r2SCAN+rVV10 gives a free-standing rock-salt (Fm-3m) MgO(110) slab with 10 cation layers (without adsorbed species) (remark: not checked against measurements) a mean surface M–(μ_4-O) bond distance of 2.06 Å and an average q_Bader of surface O bound to 4 cations of -1.64 e. r2SCAN+rVV10 gives a free-standing (111) film of 5 cation layers cut from polar orthorhombic (Pca21) Hf0.5Zr0.5O2 (polar axis c, Hf and Zr in alternate planes, with 1 × (O replaced by N on the positive face and H⁺ added on the negative face) per 45 Å² cell) (remark: not checked against measurements) an average bond length d_avg of O coordinated to 4 metal atoms at the surface with positive polarization charge of 2.16 Å and an average q_Bader of O bound to 4 cations (P+ face) of -1.34 e. r2SCAN+rVV10 gives a T-phase (P42/nmc) HfO₂ (110) film with 4 layers of metal ions and vacuum on both sides (orientation given for a 3.6 × 3.6 × 5.2 Å bulk cell, each surface carrying 2 adsorbed H₂O per 26 Å²) (remark: not checked against measurements) a mean surface M–(μ_4-O) bond distance of 2.22 Å, an average q_Bader of surface O bound to 4 cations of -1.33 e, an average bond length d_avg between surface OH and its 2 coordinating cations of 2.21 Å and a Bader group charge averaged over surface OH species with 2-fold cation coordination of -0.68 e. r2SCAN+rVV10 predicts that a substrate-free ZrO₂ film with a thickness of 5 cation layers, cut parallel to the (111) plane of the polar Pca21 crystal (polarization along c, HF adsorbed on both sides, 4 per side per 46 Å² surface cell) (remark: not checked against measurements) has an average bond length of 4-fold coordinated O at the negative polar surface of 2.19 Å, a Bader charge averaged over O atoms bound to 4 cations on the face with negative polarization charge of -1.34 e, a mean Bader charge of H2O bound to no cations (at the polarization's negative face) of 0.06 e, an average bond length of H₂O coordinated to 1 cation on the negatively polarized surface of 2.15 Å and a mean Bader charge on H₂O bonded to 1 cation at the negative polar face of 0.04 e. r2SCAN+rVV10 predicts that a free-standing (01-11) film of 6 cation layers cut from hexagonal (P-3m1) La2O3 (indexed on a 3.9 × 3.9 × 6.1 Å cell, 2×1 cell, with 1 × (O replaced by 2 F) on each face per 55 Å² cell) (remark: not checked against measurements) has a mean surface M–(μ_4-O) bond distance of 2.44 Å and an average q_Bader of surface O bound to 4 cations of -1.37 e.